monoclinic Sn$_2$Cu$_3$Ag$_3$ (Pm, monoclinic), uniaxial [001] strain of +2% by PBE -> density of states within about 0.2 eV of the Fermi level 0.260 states/eV per atom, energy relative to the unstrained cell 0.855 meV/atom, uniaxial stress, positive in tension 0.755 GPa
monoclinic CdSnGe$_2$N$_4$ (Cm, monoclinic) by WC (remark: doubtful: it includes the strain energy of another functional's geometry) -> formation energy 0.03 eV per atom
orthorhombic ordered In$_{0.5}$Al$_{0.5}$As$_{0.25}$Sb$_{0.75}$ (Pmm2, orthorhombic), (100) biaxial strain, ε = -1.6% by PET-OMAD-S (machine-learned potential) -> lowest optical phonon at the zone centre (negative if imaginary) 38.34 cm⁻¹
hexagonal Gd$_2$O$_3$ (P$\bar{3}$m1, trigonal), (0001) biaxial strain, ε = -0.5% by LDA (VWN) (remark: doubtful: it includes the strain energy of another functional's geometry) -> energy relative to the unstrained cell -1.742 meV/atom
rhombohedral CdNa$_2$Se$_2$O$_6$ (R$\bar{3}$m, rhombohedral) by PBE+D3(BJ) -> hole mass (harmonic mean over directions) 4.402 m_e
HfZrWMo3 (R3m) by r2SCAN (remark: doubtful: it includes the strain energy of another functional's geometry) -> formation energy -0.14 eV per atom
ZnMg$_2$Cl$_6$, isolated sheet by PBE -> ionization energy 7.97 eV
tetragonal TiMgO$_3$ (P4mm, tetragonal) by LDA -> lattice constant a 3.657 Å, lattice constant c 4.368 Å, density 3.415 g/cm³, mean distance to the nearest neighbour 1.861 Å, shortest distance from Ti to its first shell of neighbours 1.717 Å, longest distance from Ti to its first shell of neighbours 1.717 Å; vs experiment: TiMgO3 (R-3): density 3.91 g/cm³ (single crystal, synthetic crystals, specific gravity)